Calculated properties

With PBEsol on r2SCAN+rVV10 geometries, we obtain for a freestanding (001)-oriented Hf₀.₅Zr₀.₅O₂ thin film 6 cation layers thick, cut from the ferroelectric orthorhombic Pca2_1 phase (polar axis c, Hf and Zr in alternate planes, with 4 H2O taken up on each face and 1 × (H⁺ taken off on the positive face and H⁺ added on the negative face) per 26 Å² cell) (remark: not checked against measurements; some molecules are loosely bound and turn easily; sensitive to the arrangement of H) an electron potential energy in vacuum outside the positive polar surface minus that outside the negative one of -0.17 eV.